ligand exchange Zr(N(CH3)2)4 + Al(CH3)3 → Zr(N(CH3)2)3(CH3) + Al(N(CH3)2)(CH3)2 in the gas phase by collision-limit rate theory on PW6B95-D3(BJ)//ωB97X-D3(BJ) (remark: not checked against measurements; no saddle was found, and the real rate may be far lower; the pair may be trapped as a complex) => log10 rate constant (upper bound, cm3 molecule-1 s-1, 100 °C, high-P limit) -10.5, log10 rate constant (upper bound, cm3 molecule-1 s-1, 200 °C, high-P limit) -10.2, log10 rate constant (upper bound, cm3 molecule-1 s-1, 300 °C, high-P limit) -10.0, log10 rate constant (upper bound, cm3 molecule-1 s-1, 400 °C, high-P limit) -9.9
a shorted capacitor of wurtzite Al0.67Sc0.33N (0001) between Mo(110) electrodes, 8 cation planes thick, ordered alloy with zigzag chains of the rarer cation, bcc Mo strained to fit the film, single domain, with Ga in place of all the outermost cations at its top interface, at the bottom electrode by PBEsol on r²SCAN+rVV10 geometries (remark: the same calculation in r2SCAN+rVV10 missed its lab check; an interface reacted; includes any change in the interface's bonding) => electron barrier change ΔΦ_n upon polarization switching (away from the electrode minus toward it) -0.52 eV
N2H4 adsorbed on the Rh (100) facet by detailed balance with unit sticking on RPBE//rev-vdW-DF2 (remark: the same calculation in rev-vdW-DF2 missed its lab check on binding energies) => log10(k_des/s⁻¹) at 200 °C 9.9, log10(k_des/s⁻¹) at 300 °C 11.1, log10(k_des/s⁻¹) at 400 °C 11.9
β-Si3N4(0001) terminated with 6.0 NH2 and 6.0 NH groups per nm², reaction N-InMe2* + N2H4 → N-InMe(NHNH2)* + CH4 (co-reactant's ligand exchange; following N-H* + InMe3 → N-InMe2* + CH4; the grafted In is bonded to one N and two NH2 of the surface), 1.50 nm² supercell by HSE06-D3(BJ)//r²SCAN+rVV10 with a ωB97M-V cluster correction (remark: r2SCAN+rVV10 missed its lab check on barriers) => barrier height measured from the separated reactants 0.92 eV, activation barrier for the reverse reaction, starting from the adsorbed products 1.57 eV